We ran MACE-MPA-0 (machine-learned potential) on tetragonal HfZn$_{2}$Sb [I$\bar{4}$m2] and found that its shear modulus (Hill average) is 59.53 GPa, its Young's modulus (Hill average) is 151.0 GPa, its elastic constant C11 is 161.8 GPa, its elastic constant C12 is 103.4 GPa, its elastic constant C13 is 62.26 GPa and its elastic constant C33 is 200.0 GPa.
We ran GGA-PBEsol on orthorhombic CsRbLi$_{4}$F$_{6}$ [Cmmm] and found that its shear modulus (Hill average) is 20.34 GPa, its Young's modulus (Hill average) is 53.49 GPa, its Poisson's ratio (Hill average) is 0.315, its longitudinal speed of sound in a polycrystal is 4.392 km/s and its transverse speed of sound in a polycrystal is 2.281 km/s.
We ran PET-OMat-S (machine-learned potential) on tetragonal Y$_{4}$Rh$_{4}$Pb$_{3}$Si [I4mm] and found that its shear modulus (Hill average) is 38.26 GPa, its Young's modulus (Hill average) is 98.09 GPa, its highest zone-centre vibration of the computed cell is 281.2 cm⁻¹, its energy of mixing from YRhSi and YRhPb in the P4/nmm structure is 37.72 meV/atom, its Poisson's ratio (Hill average) is 0.282 and its longitudinal speed of sound in a polycrystal is 3.799 km/s.
When trigonal MgYNi$_{2}$Si$_{2}$ [P$\bar{3}$m1] is calculated with PET-OMat-S (machine-learned potential), the shear modulus (Hill average) is 60.79 GPa, the Young's modulus (Hill average) is 154.0 GPa, the elastic constant C11 is 225.7 GPa, the elastic constant C12 is 78.41 GPa, the elastic constant C13 is 60.05 GPa and the elastic constant C33 is 158.9 GPa.